Calculated properties

Within rev-vdW-DF2, Cp adsorbed on Ru(10-11) (remark: this method missed its lab check) is found to have a ΔEf [CH4(g)/H2(g) reference] of 3.27 eV.

Rh(C2H4)2Cp adsorbed on Rh(111) was studied in RPBE//rev-vdW-DF2 (remark: the same calculation in rev-vdW-DF2 missed its lab check), where its formation energy (against Rh(C2H4)2Cp(g)) equals 0.27 eV and its formation energy w.r.t. Rh(s) + CH4(g) + H2(g) equals 11.62 eV.

Within rev-vdW-DF2, Al(C2H5) on the mixed aluminum/cobalt-terminated CoAl (110) surface (remark: this method missed its lab check) is found to have a formation energy w.r.t. Al(s) + CH4(g) + H2(g) of -0.19 eV.

Within r2SCAN+rVV10//rev-vdW-DF2, star-C4 adsorbed on Al/Ni-terminated NiAl(110) (star-C4: three bare carbon atoms around a fourth) (remark: the same calculation in rev-vdW-DF2 missed its lab check) is found to have a ΔEf [CH4(g)/H2(g) reference] of 10.12 eV.

interstitial O in a non-crystalline In-Ga-Zn mixed oxide (In:Ga:Zn = 1:4:1 by moles of metal) (at a site where it rests at charge 0 as a peroxide ion, with O bonded to In at 2.19 Å, In at 2.19 Å, and O bonded to Ga at 1.87 Å, In at 2.27 Å, Fermi level at the conduction band minimum, against ½O2) was studied in HSE06 (relaxed in HSE06) (remark: a learned potential made the glass; not checked against measurements, and a related check on crystals missed; one site in one model), where its formation energy at charge 0 equals 0.42 eV.

SiH2OH* on Mo(321) was studied in r2SCAN+rVV10//rev-vdW-DF2 (remark: the same calculation in rev-vdW-DF2 missed its lab check), where its formation energy (gas-phase references: H2O, SiH4, H2) equals -3.64 eV.

fluorine interstitial (F_i) in amorphous In2O3 (at a site where it rests at charge -1 as a fluoride ion, with F bonded to In at 2.22 Å, In at 2.24 Å, Fermi level at the conduction band minimum, against ½F2) was studied in HISS (remark: a learned potential made the glass; not checked against measurements; one site in one model), where its formation energy at charge -1 equals -3.08 eV.

H_i near the a-SiO2/a-InGaZnO4 interface (0.6 Å into the amorphous SiO2 from interface 2, bonded to 1 O at charge +1, bonded to 1 Si at charge -1, Fermi level at the VBM of amorphous InGaZnO4, against H2 molecules) was studied in HISS (remark: one site in one model; its depth differs with its charge; not checked against measurements), where its formation energy of the defect with charge q = -1 equals 3.97 eV.

Within rev-vdW-DF2, Ta(CH3OH)(CH3O)2(NH) on N-terminated ε-TaN(10-11) (remark: this method missed its lab check) is found to have an E_form (ref. Ta(s), CH4(g), H2O(g), NH3(g), H2(g)) of -2.83 eV.

Zr(CH3)Cp adsorbed on Si-terminated ZrSi2(021) (axes c < a < b) was studied in r2SCAN+rVV10//rev-vdW-DF2 (remark: the same calculation in rev-vdW-DF2 missed its lab check), where its formation energy w.r.t. Zr(s) + CH4(g) + H2(g) equals 3.98 eV.

CH3C(CH3)NC on the mixed nickel/silicon-terminated NiSi (111) surface was studied in rev-vdW-DF2 (remark: this method missed its lab check), where its formation energy (gas-phase references: CH4, NH3, H2) equals 3.63 eV.

Within rev-vdW-DF2, TiBr2* on Si-terminated C54-TiSi2(111) (remark: this method missed its lab check) is found to have a formation energy w.r.t. Ti(s) + HBr(g) + H2(g) of -3.79 eV.